First-principles data

Within r2SCAN, ordered Hg$_{0.25}$Cd$_{0.75}$Te$_{0.25}$Se$_{0.75}$ (No. 160) is found to have a CBM effective mass of 0.05 m0.
Ta$_5$Mn$_4$Ni (No. 123) (ε$_{biax}$ = +3% in the (001) plane, all other strains zero) was studied in MACE-MPA-0 (machine-learned potential), where its energy difference ΔE with respect to the unstrained lattice equals 40.05 meV per atom and its average in-plane stress (σ$_{xx}$ + σ$_{yy}$)/2 (tensile > 0) equals 13.63 GPa.
CaH$_2$S$_2$ (No. 164) was studied in rVV10, where its Hill-averaged shear modulus G$_H$ equals 10.38 GPa, its E$_{Hill}$ equals 26.78 GPa, its elastic stiffness coefficient c$_{11}$ equals 43.54 GPa, its elastic stiffness coefficient c$_{12}$ equals 23.69 GPa and its elastic stiffness coefficient c$_{13}$ equals 10.65 GPa.
Within vdW-DF2, SnGe$_6$S$_2$Se$_5$ (No. 12) (remark: doubtful: it includes the strain energy of another functional's geometry) is found to have a ΔH$_f$ of -0.17 eV atom⁻¹.
Within r2SCAN, Ag3P11 (Cm) (+1% biaxial strain in the (100) plane) is found to have a strong-absorption edge at α = 10 × 10⁴ cm⁻¹ of 2.000 eV, a reflectivity R(λ = 589 nm) of 37.65 %, a real part of the complex refractive index at 589 nm of 4.082, an optical extinction coefficient at a wavelength of 589 nm of 0.600, a real part of the complex refractive index at 193 nm of 1.851 and an optical extinction coefficient at a wavelength of 193 nm of 2.130.
Within MGGAC, ZrSiS$_4$ (No. 88) is found to have a m$_h$* (harmonic average over directions) of 0.622 m0.
Within HSE06, SiO2 (I41/amd) is found to have a density of 3.911 g cm⁻³, an average nearest-neighbour interatomic distance of 1.755 angstrom, a unit-cell edge length a of 3.482 angstrom, a c-axis lattice parameter of 8.417 angstrom and a minimum nearest-neighbour distance for Si of 1.755 angstrom. In the lab, SiO2 (low-tridymite) shows a density of 2.26 g/cm³ (298 K).
CrRhGa (No. 156) was studied in r2SCAN, where its polycrystalline shear wave velocity equals 2.708 km/s and its Debye characteristic temperature from elastic data equals 374.8 K.
Within PBEsol, Cu$_9$Se$_8$ (No. 225) is found to have a near-Fermi-level density of states (DOS, window half-width ≈ 0.4 eV) of 0.762 states/eV per atom.
Ti2Co (I4/mmm) was studied in PBEsol (remark: doubtful), where its magnetization M equals 0.07 μ_B/atom.
Zr$_3$AlP (No. 63) was studied in PET-MAD-S 1.6 (machine-learned potential), where its B$_0$ equals 115 GPa.
Within r2SCAN, Au7Ni2 (P-31m) (-0.5% uniaxial strain along [1-100]) is found to have a unit-cell edge length a of 4.945 angstrom, a c-axis lattice parameter of 6.806 angstrom, a density of 17.17 g cm⁻³, an average nearest-neighbour interatomic distance of 2.724 angstrom, a shortest Ni–neighbor distance in the first coordination shell of 2.718 angstrom and a longest Ni–X distance (X = first-shell neighbor) of 2.870 angstrom.